formula & symmetry & case & method & result \\
\hline
CuMgAuO4 & Imma & - & r²SCAN & static k value 8.2 \\
LaAg2O4 & C2/c & at 600 K & r²SCAN & median MFP of heat-carrying phonons 29 nm; median heat-carrier speed 2.4 km/s; thermal-conductivity-weighted median phonon lifetime 10 ps \\
Ca2Mn(PO4)2·2H2O & P-1, triclinic & temp. 600 K & r2SCAN+U & 3rd-order/2nd-order force ratio in percent for thermal displacements with classical statistics 22; percent 4-phonon contribution to τ⁻¹ of heat-carrying phonons 17; percentage contribution of tunneling to thermal conductivity 38 \\
Bi3AsSe3 & P21/m, monoclinic & electrons & HSE06 + spin-orbit coupling & Seebeck coefficient α for a doping density of 1e+18/cm³ at 600 K -41 μV K⁻¹; Seebeck coefficient α for a doping density of 1e+19/cm³ at 600 K -127 μV K⁻¹; Seebeck coefficient α for a doping density of 1e+20/cm³ at 600 K -131 μV K⁻¹; Seebeck coefficient α for a doping density of 1e+21/cm³ at 600 K -58 μV K⁻¹ \\